ilmenite-type CdTiO3: calculated and measured properties

### Density
| source | value | notes |
|---|---|---|
| r2SCAN meta-GGA | 5.85 g/cm³ | calculated |
| r2SCAN+U+rVV10 | 5.89 g/cm³ | calculated |
| r2SCANh | 5.9 g/cm³ | calculated |
| vdW-DF3-opt2 | 5.83 g/cm³ | calculated |
| vdW-DF-cx | 5.88 g/cm³ | calculated |
| HSE06 hybrid DFT | 5.87 g/cm³ | calculated |
| HSE06+D3 | 6.02 g/cm³ | calculated |
| DFT (PBEsol) | 5.873 g/cm³ | calculated |
| optB86b-vdW | 5.82 g/cm³ | calculated |
| DFT (PBE) | 5.643 g/cm³ | calculated |
| r2SCAN+rVV10 | 5.91 g/cm³ | calculated |
| r2SCAN+U | 5.84 g/cm³ | calculated |
| experiment | 5.8 g/cm³ | ilmenite |

### Longitudinal speed of sound
| source | value | notes |
|---|---|---|
| r2SCAN meta-GGA | 6.49 km/s | calculated |
| PET-OMAD-S (machine-learned potential) | 6.223 km/s | calculated |
| DFT (PBEsol) | 6.36 km/s | calculated |
| experiment | 6.49 km/s | ilmenite structure, polycrystal |

### Transverse speed of sound
| source | value | notes |
|---|---|---|
| DFT (PBEsol) | 2.996 km/s | calculated |
| PET-OMAD-S (machine-learned potential) | 2.89 km/s | calculated |
| r2SCAN meta-GGA | 3.11 km/s | calculated |
| experiment | 3.23 km/s | ilmenite structure, polycrystal |

### Lattice constant c
| source | value | notes |
|---|---|---|
| r2SCAN meta-GGA | 14.92 Å | calculated |
| HSE06 hybrid DFT | 14.94 Å | calculated |
| DFT (PBEsol) | 14.85 Å | calculated |
| DFT (PBE) | 15.1 Å | calculated |
| experiment | 14.822 Å | ilmenite, powder |